Calculated properties

formula; space group; system; method; result
monoclinic LaYO3 (lanthanum yttrium oxide); C2/m; (001) face, 22.9 Å slab; r²SCAN; electron affinity (EA) 1.19 eV
tetragonal EuLu3Hg2Cd2; P-4m2; -; GGA-PBE; net spin moment 0.88 μB/atom